Calculated properties

Q: What does HSE06 on r2SCAN geometries give for an In atom (bonded to 5 O; 3.44 Å from the defect) at interstitial H (charge -1; as H on metal; nearest metals Ga at 1.6 Å, Ga at 2.0 Å, Ga at 2.8 Å, Zn at 3.3 Å and In at 3.4 Å) in low-density amorphous InGaZnO₄ (4.75 g/cm³) (remark: such values missed their lab check, which had only other elements; a learned potential made the glass; usually not the lowest form at this charge)?
A: The ¹¹⁵In quadrupolar coupling constant C_Q is 276 MHz.